HSE06+D3 predicts that InSb3Se6 (R3m) has a formation energy of -0.36 eV/atom.

r2SCAN meta-GGA predicts that orthorhombic AgBa (Pnma) has a mean energy of a set of vacancies of 0.96 eV.

r2SCAN meta-GGA predicts that the orthorhombic Ir2Fe(1 1 0) surface (Immm) has a surface energy of 2.22 J/m2.

r2SCAN+rVV10 predicts that orthorhombic In3Zn2Ba3 (Cmcm) has an elongation of the equilibrium shape of 1.05, a flatness of the equilibrium shape of 1.292, a share of the equilibrium shape on its main form of face of 30 %, a mean surface energy of the equilibrium shape of 0.64 J/m², a formation energy of a 5 nm particle of -0.284 eV per atom and a sphericity of the equilibrium shape of 0.91.